Ag2SnPbTe4 (Fmm2); PBEsol; density ρ 6.185 g/cm³; mean nearest-neighbor separation 2.805 Å; a-axis length 9.553 Å; b-axis length 9.591 Å; c 12.33 Å; average distance from the Pb site to its 4 nearest neighbors 3.133 Å
Bi2AuS3F (P2_1/m); PBEsol; density ρ 7.944 g/cm³; mean nearest-neighbor separation 2.558 Å; a-axis length 6.794 Å; b-axis length 3.955 Å; c 11.71 Å; lattice angle β of the conventional cell 104.2 degrees
SnIr (Cmcm); r2SCAN; density ρ 13.25 g/cm³; mean nearest-neighbor separation 2.703 Å; a-axis length 3.996 Å; b-axis length 6.912 Å; c 5.643 Å; minimum pair distance r_min around Ir sites 2.703 Å
Nb2TiHfSe2Te6 (P1); r2SCAN+D3(BJ); density ρ 6.953 g/cm³; mean nearest-neighbor separation 2.687 Å; a-axis length 7.428 Å; b-axis length 7.433 Å; c 7.614 Å; average distance from the Nb site to its 6 nearest neighbors 2.745 Å
SnNaF2I (P2_1/m); HSE06; density ρ 4.293 g/cm³; mean nearest-neighbor separation 2.450 Å; a-axis length 7.219 Å; b-axis length 4.148 Å; c 8.120 Å; lattice angle β of the conventional cell 102.7 degrees
Ni4Cu3 (I4/mmm); PBEsol; density ρ 9.338 g/cm³; mean nearest-neighbor separation 2.399 Å; a-axis length 2.834 Å; c 18.84 Å; average distance from the Ni site to its 14 nearest neighbors 2.567 Å
AgPtB2F8 (P-3m1); r2SCAN; density ρ 4.640 g/cm³; mean nearest-neighbor separation 1.587 Å
Ga3Ni12Os (P4/mmm); r2SCAN; density ρ 10.29 g/cm³; mean nearest-neighbor separation 2.487 Å; a-axis length 3.547 Å; c 14.16 Å; average distance from the Os site to its 12 nearest neighbors 2.502 Å
GaPtTiLi (P4/nmm); r2SCAN; density ρ 8.811 g/cm³; mean nearest-neighbor separation 2.618 Å
Ga2Au3PdCa2 (P3m1); r2SCAN; density ρ 9.430 g/cm³; mean nearest-neighbor separation 2.758 Å; a-axis length 4.467 Å; c 9.342 Å; average distance from the Ga site to its 6 nearest neighbors 2.684 Å
Ga2MgSiN4 (Pmm2); r2SCAN; density ρ 4.646 g/cm³; mean nearest-neighbor separation 1.825 Å; a-axis length 3.119 Å; b-axis length 6.444 Å; c 4.408 Å; average distance from the Si site to its 4 nearest neighbors 1.784 Å
SrMn2N3 (Cmcm); r2SCAN; density ρ 4.801 g/cm³; mean nearest-neighbor separation 1.977 Å; a-axis length 7.458 Å; b-axis length 9.500 Å; c 4.677 Å; average distance from the Sr site to its 18 nearest neighbors 3.174 Å
GaMnCo2 (P4/mmm), P4/mmm order with 33% unlike pairs; r2SCAN; density ρ 8.588 g/cm³; mean nearest-neighbor separation 2.476 Å
Pb3GeS2SeTe (I4mm); r2SCAN; density ρ 7.015 g/cm³; mean nearest-neighbor separation 2.789 Å; a-axis length 6.063 Å; c 24.86 Å; average distance from the Ge site to its first coordination shell 2.655 Å
Cd2GaFe5 (P4/mmm); PBEsol; density ρ 8.817 g/cm³; mean nearest-neighbor separation 2.529 Å; a-axis length 6.176 Å; c 5.667 Å; average distance from the Cd site to its 8 nearest neighbors 2.654 Å
C12H4N2O2 (P-1); r2SCAN+D3(BJ); density ρ 1.595 g/cm³; mean nearest-neighbor separation 1.202 Å; a-axis length 3.679 Å; b-axis length 7.356 Å; c 16.33 Å; average distance from the O site to its 2 nearest neighbors 1.360 Å